Calculated properties

Q: What does rev-vdW-DF2//r2SCAN+rVV10 give for the ligand transfer F* + B(CH3)3 → CH3* + BF(CH3)2, which hands CH3 to a top Al atom (originally bonded to 5 F) on (112̄0) facet of α-AlF₃ (1.39 nm² surface cell) (remark: not checked against measurements)?
A: The ΔE_min of the bound states found relative to the separated reactants is -0.79 eV and the reaction energy from the deepest bound state found to the separated products is 0.97 eV.